Computed values

| Crystal | Symmetry | Method | Result |
|---|---|---|---|
| H1 O5 P1 Zn2 | Pnnm, orthorhombic | r²SCAN+rVV10 | energy of formation -1.95 eV per atom |
| O4 Te1 Zr1 | P2/c, monoclinic | DFT (r2SCAN) | calculated band gap 2.86 eV |